- monoclinic Rb2Cu2CdCl6 (C2/m): r2SCAN+rVV10 formation enthalpy -1.45 eV/atom
- C5H10Cl4N3O2P3 (P-1): r2SCAN+rVV10 formation enthalpy -0.52 eV/atom